Calculated properties

According to r2SCAN, Pd12Au6Sn [#148] has a shear modulus of 45 GPa and a Young's modulus of 123 GPa.